1.0×10²¹ cm⁻³ B-doped SiC (polytype 4H, P63mc, Si-site dopant fraction 2.08%), periodically repeated neutral dopants, h site coordinated by 4 C, r2SCAN lattice constants of the pristine host, site symmetry 3m, no SOC; LAK on r²SCAN geometries (remark: not checked against measurements; another form is close in energy, and other methods may prefer it); number of free holes per dopant atom 1
2H-MoSe2 (P63/mmc) with Ta on 3.12% of the Mo sites (5.0×10²⁰ cm⁻³), bulk layered crystal, periodic array of neutral dopants, at the undoped r2SCAN+rVV10 lattice, no spin-orbit coupling; TASK on r²SCAN+rVV10 geometries (remark: not checked against measurements); number of free holes per dopant atom 1
GaAs (F-43m) with a substitutional zinc concentration of 1.4×10²¹ cm⁻³ (6.25% of the gallium sublattice), neutral dopants arranged periodically, fixed undoped r2SCAN cell, without spin-orbit interaction; TASK on r²SCAN geometries (remark: not checked against measurements); number of free holes per dopant atom 1
Si3Ge (P-4m2) with a substitutional In concentration of 3.8×10²⁰/cm³ (1.04% of Si lattice sites), ordered alloy, periodic array of neutral dopants, site beside 2 Si and 2 Ge, at the undoped r2SCAN lattice, site symmetry mm2, no spin-orbit coupling; r²SCAN (remark: not checked against measurements; another form is close in energy, and other methods may prefer it); number of free holes per dopant atom 1
Ge (Fd-3m) doped with 1.85 at.% substitutional In (8.1×10²⁰ cm⁻³), non-SOC calculation, ordered array of neutral impurities, host at its undoped r2SCAN lattice constants, conduction band edge defined at L; LAK on r²SCAN geometries (remark: not checked against measurements); number of free holes per dopant atom 1
2H-MoSe2 (P63/mmc) with P on 6.25% of the Se sites (2.0×10²¹ cm⁻³), bulk layered crystal, periodic array of neutral dopants, at the undoped r2SCAN+rVV10 lattice, no spin-orbit coupling; LAK on r²SCAN+rVV10 geometries (remark: not checked against measurements; one dopant per cell can't show mixed charge states); number of free holes per dopant atom 1
Ge (Fd-3m) with Ga on 0.781% of the Ge sites (3.4×10²⁰ cm⁻³), periodic array of neutral dopants, at the undoped r2SCAN lattice, no spin-orbit coupling, conduction band edge taken at L; TASK on r²SCAN geometries (remark: not checked against measurements); number of free holes per dopant atom 1
Ga-doped SiGe (F-43m, 3.7×10²⁰ cm⁻³, 1.56% of Si sites substituted), ordered alloy, neutral dopants in a periodic supercell, undoped r2SCAN lattice parameters, without SOC; LAK on r²SCAN geometries (remark: not checked against measurements); number of free holes per dopant atom 1